Computed values

| formula | space group | case | functional | remark | result |
|---|---|---|---|---|---|
| tetragonal GaCuPd2 | P4/mmm, no. 123 | ε_biax = -1.6% in the (001) plane | r²SCAN | - | lowest zone-center optical phonon frequency (negative if imaginary) 114.0 cm^-1 |
| rhombohedral Ti2BiNaO6 | R3, no. 146 | - | GGA-PBEsol | doubtful | direction-averaged hole mass m_h (harmonic mean) 2.144 m_0 |
| tetragonal Ga2Cd | I4/mmm, no. 139 | - | GGA-PBEsol | - | formation energy 0.0 eV per atom |
| TaS2 | - | sheet, +1.2% uniaxial strain in its plane, at right angles to a shortest lattice vector | WC | - | workfunction 6.1 eV |